crystal	system	functional	remark	result
*CCHCH2CHCCH2CH2CO → *CCHCH2CHCCHCH2CO + *H over Pt(111)	-	harmonic transition-state theory on optB88-vdW//rev-vdW-DF2	the same calculation in rev-vdW-DF2 missed its lab check on barriers	log10 of the forward rate constant in s⁻¹ at 200 °C 2.6; log10 of the forward rate constant in s⁻¹ at 300 °C 4.4; log10 of the forward rate constant in s⁻¹ at 400 °C 5.8; log10 k_b (s⁻¹ per site, unit coverages) at 300 °C 4.2
SiO2/GaN(1-100) interface with a nearby nitrogen vacancy	0.5 Å into the GaN from interface 1	HISS	one site in one model; one charge is only metastable; the same calculation in HSE06 missed its lab check	E_t − E_v (-1/-2), GaN 4.65 eV; E_t − E_v (-2/-3), GaN 5.30 eV
a-HfO2 surface, no adsorbates	etch step *HfBr3 + HBr(g) → *HfBr3-Br + H (on 1 O), where Br is shared with Hf and Hf (HBr splitting its H-Br bond; once the site has reacted with 3 HBr), 1.19 nm² cell	ωB97M-V//r2SCAN+rVV10	not checked against measurements; a higher saddle may lie on the way; a lower path may exist; a surface atom is also pulled from its site; one patch of a glass that a learned potential made; the saddle covers only a later part of the step; the saddle may be that of another motion	energy barrier from the start of the reaction path 0.00 eV; transition-state energy relative to the separated reactants -0.68 eV; E_a,overall (largest rise from any state to a later one) 0.00 eV
Mo(C6H6)2 on clean RuO2(110)	coverage 0.85 per nm², intact	vdW-DF2	the same calculation in r2SCAN+rVV10 missed its lab check; partly dissociated, with a bond stretched by over 18%; at best metastable, as a reacted form is lower in r2SCAN+rVV10	adsorption energy E_ads (negative = exothermic) -3.83 eV